{"formula": "polar orthorhombic (Pca21) HfO2 with Ba on 3.12% of the cation sites and Ta on 6.25% of the cation sites", "case": "stress-free, one quasi-random Hf29Ta2BaO64 cell, single domain, axis 1 the long one and 3 along the polarization as counted from fluorite", "xc": "DFT (LDA)", "remark": "not checked against measurements", "stiffness tensor element c44 [GPa]": 92, "stiffness tensor element c55 [GPa]": 96, "stiffness tensor element c66 [GPa]": 134}
{"formula": "polar orthorhombic (Pca21) HfO2 with Gd on 12.5% of the cation sites and compensating vacancies on 3.12% of the O sites", "case": "(111) film at 0% biaxial strain, one quasi-random Hf28Gd4O62 cell, single domain, axis 1 the long one and 3 along the polarization as counted from fluorite", "xc": "DFT (r2SCAN)", "remark": "not checked against measurements", "stiffness tensor element c44 [GPa]": 79, "stiffness tensor element c55 [GPa]": 60, "stiffness tensor element c66 [GPa]": 102}
{"formula": "Hf0.75Zr0.25O2:Ge (Pca2₁, Ge on 6.25% of cation sites)", "case": "fully relaxed, one Hf23Zr7Ge2O64 special quasirandom structure (SQS), single-domain, x_1 along the long axis and x_3 along P, with P referenced to fluorite", "xc": "r2SCAN+rVV10", "remark": "not checked against measurements", "stiffness tensor element c44 [GPa]": 88, "stiffness tensor element c55 [GPa]": 68, "stiffness tensor element c66 [GPa]": 113}
{"formula": "HfO2:(Y,V) in the polar Pca2₁ phase, on 6.25% and 6.25% of cation sites respectively", "case": "fully relaxed, one Hf28Y2V2O64 special quasirandom structure (SQS), single-domain, x_1 along the long axis and x_3 along P, with P referenced to fluorite", "xc": "DFT (LDA)", "remark": "not checked against measurements", "stiffness tensor element c44 [GPa]": 80, "stiffness tensor element c55 [GPa]": 67, "stiffness tensor element c66 [GPa]": 110}
{"formula": "ZrO2 in the polar orthorhombic Pca2_1 structure with Sr replacing 3.12% of the cations and O vacancies on 1.56% (compensating) and 3.12% (uncompensated) of the O sites", "case": "fully relaxed, one Zr31SrO61 special quasirandom structure (SQS), single-domain, x_1 along the long axis and x_3 along P, with P referenced to fluorite", "xc": "r2SCAN+rVV10", "remark": "not checked against measurements", "stiffness tensor element c44 [GPa]": 80, "stiffness tensor element c55 [GPa]": 78, "stiffness tensor element c66 [GPa]": 107}
{"formula": "polar orthorhombic (Pca21) Hf0.5Zr0.5O2 with Mg on 6.25% of the cation sites and Nb on 12.5% of the cation sites", "case": "stress-free, one quasi-random Hf13Zr13Nb4Mg2O64 cell, single domain, axis 1 the long one and 3 along the polarization as counted from fluorite", "xc": "DFT (r2SCAN)", "remark": "not checked against measurements", "stiffness tensor element c44 [GPa]": 83, "stiffness tensor element c55 [GPa]": 76, "stiffness tensor element c66 [GPa]": 116}
{"formula": "polar Pca2₁ phase of HfO2 with 6.25 cat.% Sc and H on 3.12% of anion sites", "case": "fully relaxed, one Hf30Sc2O62H2 special quasirandom structure (SQS), single-domain, x_1 along the long axis and x_3 along P, with P referenced to fluorite", "xc": "r2SCAN+rVV10", "remark": "not checked against measurements", "stiffness tensor element c44 [GPa]": 93, "stiffness tensor element c55 [GPa]": 95, "stiffness tensor element c66 [GPa]": 134}
{"formula": "polar Pca2₁ phase of Hf0.5Zr0.5O2 with 3.12 cat.% Sc and H on 1.56% of anion sites", "case": "fully relaxed, one Zr16Hf15ScO63H special quasirandom structure (SQS), single-domain, x_1 along the long axis and x_3 along P, with P referenced to fluorite", "xc": "DFT (r2SCAN)", "remark": "not checked against measurements", "stiffness tensor element c44 [GPa]": 89, "stiffness tensor element c55 [GPa]": 87, "stiffness tensor element c66 [GPa]": 125}
{"formula": "polar Pca2₁ HfO2 containing Lu on 6.25% of cation sites together with compensating O-site vacancies on 1.56% of O sites", "case": "(111) layer strained biaxially by -2%, random alloy modelled by a single Hf30Lu2O63 SQS, no domain walls, long axis as 1 and polarization direction as 3, fluorite taken as the nonpolar reference", "xc": "DFT (LDA)", "remark": "not checked against measurements", "stiffness tensor element c44 [GPa]": 92, "stiffness tensor element c55 [GPa]": 98, "stiffness tensor element c66 [GPa]": 137}
{"formula": "Pca2_1 Hf0.5Zr0.5O2:(Gd,Si) with 12.5% Gd and 6.25% Si on the cation sublattice and 3.12% charge-compensating V_O on the O sublattice", "case": "fully relaxed, one Hf13Zr13Gd4Si2O62 special quasirandom structure (SQS), single-domain, x_1 along the long axis and x_3 along P, with P referenced to fluorite", "xc": "DFT (LDA)", "remark": "not checked against measurements; a more distorted form of the stress-free polar phase is lower", "stiffness tensor element c44 [GPa]": 62, "stiffness tensor element c55 [GPa]": 65, "stiffness tensor element c66 [GPa]": 95}
{"formula": "polar Pca2₁ ZrO2 containing Ca on 6.25% of cation sites together with compensating O-site vacancies on 3.12% of O sites", "case": "(001) layer strained biaxially by 0%, random alloy modelled by a single Zr30Ca2O62 SQS, no domain walls, long axis as 1 and polarization direction as 3, fluorite taken as the nonpolar reference", "xc": "r2SCAN+rVV10", "remark": "not checked against measurements; the polar phase is strongly distorted", "stiffness tensor element c44 [GPa]": 71, "stiffness tensor element c55 [GPa]": 63, "stiffness tensor element c66 [GPa]": 83}
{"formula": "polar Pca2₁ phase of HfO2 with 3.12 cat.% Al and H on 1.56% of anion sites", "case": "fully relaxed, one Hf31AlO63H special quasirandom structure (SQS), single-domain, x_1 along the long axis and x_3 along P, with P referenced to fluorite", "xc": "DFT (LDA)", "remark": "not checked against measurements", "stiffness tensor element c44 [GPa]": 95, "stiffness tensor element c55 [GPa]": 98, "stiffness tensor element c66 [GPa]": 140}
{"formula": "HfO2:(Y,W) in the polar Pca2₁ phase, on 6.25% and 3.12% of cation sites respectively", "case": "fully relaxed, one Hf29Y2WO64 special quasirandom structure (SQS), single-domain, x_1 along the long axis and x_3 along P, with P referenced to fluorite", "xc": "hybrid DFT (HSE06)", "remark": "not checked against measurements", "stiffness tensor element c44 [GPa]": 95, "stiffness tensor element c55 [GPa]": 84, "stiffness tensor element c66 [GPa]": 126}
{"formula": "polar Pca2₁ Hf0.75Zr0.25O2 containing Al on 6.25% of cation sites together with compensating O-site vacancies on 1.56% of O sites", "case": "fully relaxed, one Hf23Zr7Al2O63 special quasirandom structure (SQS), single-domain, x_1 along the long axis and x_3 along P, with P referenced to fluorite", "xc": "r2SCAN+rVV10", "remark": "not checked against measurements", "stiffness tensor element c44 [GPa]": 74, "stiffness tensor element c55 [GPa]": 61, "stiffness tensor element c66 [GPa]": 104}
{"formula": "ZrO2:(Si,Ti) in the polar Pca2₁ phase, on 3.12% and 3.12% of cation sites respectively", "case": "fully relaxed, one Zr30SiTiO64 special quasirandom structure (SQS), single-domain, x_1 along the long axis and x_3 along P, with P referenced to fluorite", "xc": "DFT-PBEsol", "remark": "not checked against measurements; the polar phase is strongly distorted", "stiffness tensor element c44 [GPa]": 67, "stiffness tensor element c55 [GPa]": 46, "stiffness tensor element c66 [GPa]": 75}
{"formula": "polar orthorhombic (Pca21) Hf0.5Zr0.5O2 with Sr on 6.25% of the cation sites and Nb on 12.5% of the cation sites", "case": "stress-free, one quasi-random Hf13Zr13Nb4Sr2O64 cell, single domain, axis 1 the long one and 3 along the polarization as counted from fluorite", "xc": "hybrid DFT (HSE06)", "remark": "not checked against measurements", "stiffness tensor element c44 [GPa]": 78, "stiffness tensor element c55 [GPa]": 59, "stiffness tensor element c66 [GPa]": 98}
{"formula": "HfO2:(La,Mo) in the polar Pca2₁ phase, on 12.5% and 6.25% of cation sites respectively", "case": "fully relaxed, one Hf26La4Mo2O64 special quasirandom structure (SQS), single-domain, x_1 along the long axis and x_3 along P, with P referenced to fluorite", "xc": "DFT-PBEsol", "remark": "not checked against measurements", "stiffness tensor element c44 [GPa]": 72, "stiffness tensor element c55 [GPa]": 59, "stiffness tensor element c66 [GPa]": 94}
{"formula": "polar orthorhombic (Pca21) HfO2 with La on 9.38% of the cation sites and V on 9.38% of the cation sites", "case": "stress-free, one quasi-random Hf26La3V3O64 cell, single domain, axis 1 the long one and 3 along the polarization as counted from fluorite", "xc": "DFT (LDA)", "remark": "not checked against measurements", "stiffness tensor element c44 [GPa]": 73, "stiffness tensor element c55 [GPa]": 46, "stiffness tensor element c66 [GPa]": 91}
{"formula": "polar orthorhombic (Pca21) HfO2 with Sr on 6.25% of the cation sites and Nb on 12.5% of the cation sites", "case": "stress-free, one quasi-random Hf26Nb4Sr2O64 cell, single domain, axis 1 the long one and 3 along the polarization as counted from fluorite", "xc": "DFT (LDA)", "remark": "not checked against measurements", "stiffness tensor element c44 [GPa]": 84, "stiffness tensor element c55 [GPa]": 84, "stiffness tensor element c66 [GPa]": 120}
{"formula": "polar Pca2₁ Hf0.75Zr0.25O2 containing Mg on 6.25% of cation sites together with compensating O-site vacancies on 3.12% of O sites", "case": "fully relaxed, one Hf23Zr7Mg2O62 special quasirandom structure (SQS), single-domain, x_1 along the long axis and x_3 along P, with P referenced to fluorite", "xc": "r2SCAN+rVV10", "remark": "not checked against measurements", "stiffness tensor element c44 [GPa]": 80, "stiffness tensor element c55 [GPa]": 82, "stiffness tensor element c66 [GPa]": 109}